DFT-r2SCAN gives Be on Ga's site in beta-Ga2O3 in C2/m (in its lowest form at each charge) (remark: not checked against measurements) a relaxation volume in charge state 0 of -7.0 Å3.
DFT-r2SCAN gives Cu on Zr's site in monoclinic ZrO2 in P21/c (in its lowest form at each charge) (remark: not checked against measurements) a relaxation volume ΔV_rel of the -2 charge state, Fermi energy at the valence band edge of 2.2 Å3 and a relaxation volume of the defect with charge -2, electron chemical potential at the CBM of 2.0 Å3.
DFT-r2SCAN gives a vacant Ga site (Va_Ga) in InGaZnO4 in P2/m (chemically ordered cations, lowest-energy relaxed structure in each charge state) (remark: a doubtful state; not checked against measurements) a relaxation volume in charge state 0 of 3.8 Å3.
DFT-HSE06 predicts that P-site N next to the H interstitial (N_P–H_i) in InP (lowest formation energy configuration for each q) has a relaxation volume ΔV_rel of the +1 charge state, Fermi energy at the valence band edge of -4.5 Å3, a relaxation volume of the defect with charge +1, electron chemical potential at the CBM of 9.7 Å3, a dE_f/dε_∥ ((001) biaxial strain, tension positive, charge state +1, EF = E_VBM) of 18 meV/%, a strain derivative of the defect formation energy for uniaxial stress along [110] (tensile strain positive), charge state +1, EF at the VBM, minimum over defect orientations of -20 meV/% and a max. dE_f/dε over orientations (uniaxial stress ∥ [110], tensile ε > 0, q = +1, EF = E_VBM) of 38 meV/%.